DFT results

[r2SCAN] CuLaO2 (P63/mmc): effective mass of electrons = 0.86 m_e
[PBEsol] CdNaRbTe2 (I-4m2): effective mass of electrons = 0.14 m_e
[optPBE-vdW] TaNS (R-3m): effective mass of electrons = 0.48 m_e
[LDA] AgBaS2ScTe (Cmcm): effective mass of electrons = 0.88 m_e
[r2SCAN] Ba2O3Sr (Cmcm) (remark: doubtful): effective mass of electrons = 0.64 m_e
[r2SCAN] CoBa2I6 (C2/m) (remark: doubtful): effective mass of electrons = 5.03 m_e
[PBEsol] CsKS (R-3m): effective mass of electrons = 0.35 m_e
[TASK] ordered Ge0.5Si0.5S2 (I-4): effective mass of electrons = 0.97 m_e
[vdW-DF-C09] TiSe2Br2 (C2/m): effective mass of electrons = 0.65 m_e
[HISS] HfK2Na2Te4 (C222) (remark: doubtful): effective mass of electrons = 1.02 m_e
[r2SCAN+D3(BJ)] B2Lu2O4SSe (Cm): effective mass of electrons = 0.96 m_e
[HSE06+D3(BJ)] Cu2SiCl6 (R3): effective mass of electrons = 0.57 m_e
[PBEsol] As4Ba4HgZn3 (P1): effective mass of electrons = 0.49 m_e
[r2SCAN] Ba2BiO5Sb (P21): effective mass of electrons = 0.61 m_e
[HSE06] Pb2SSeSn2Te2 (Cm): effective mass of electrons = 0.15 m_e
[PBEsol] CdCl6NaRbSn (R3): effective mass of electrons = 0.51 m_e
[r2SCAN] Ag2NaSe2Tl (P-3m1) (remark: doubtful: the gap is so narrow that the bands may be inverted): effective mass of electrons = 0.05 m_e
[r2SCAN] B4InN5 (Imm2): effective mass of electrons = 0.51 m_e
[PBEsol] Al3AsIn2P4 (R3m): effective mass of electrons = 0.36 m_e
[r2SCAN] Na2SrPbBr6 (R3): effective mass of electrons = 1.17 m_e
[LDA] dimagnesium iron hexahydride (Fm-3m): effective mass of electrons = 0.85 m_e
[HSE06] AgHg2SScSe3 (Cm): effective mass of electrons = 0.23 m_e
[r2SCAN] Cl3Na2Tl (Immm): effective mass of electrons = 0.80 m_e
[r2SCAN+D3(BJ)] CsRb3Sr2Ca2As4 (Fmm2): effective mass of electrons = 0.25 m_e
[SG4] LuTaN2O (Ima2): effective mass of electrons = 0.45 m_e
[TASK] CuLa2LiO2S2 (P-4m2) (remark: doubtful): effective mass of electrons = 0.73 m_e
[LDA] Ba2GaVO6 (Fm-3m): effective mass of electrons = 1.49 m_e
[mTASK] LiPtTaZn (F-43m): effective mass of electrons = 0.32 m_e
[vdW-DF2] F2N2Zn (C2/m): effective mass of electrons = 0.79 m_e
[r2SCAN] AgO2Sc (P63/mmc), +1% biaxial strain in the (0001) plane: effective mass of electrons = 0.60 m_e
[r2SCAN] AlO6Sn2Ta (R-3) (remark: doubtful): effective mass of electrons = 0.55 m_e
[PBEsol] As2Ba2O8Sr (R-3m): effective mass of electrons = 0.41 m_e